Calculated properties

NiZrF6 (Fm-3m) by r2SCAN+U => incompressibility 93 GPa
Er3Nb2B10 (P6/mmm) by DFT (PBE) => incompressibility 214 GPa
ordered Hf0.75Zr0.25O2 (Pm) by DFT (r2SCAN) => incompressibility 248 GPa
CoMnN2 (I-42d) by DFT (r2SCAN) => incompressibility 171 GPa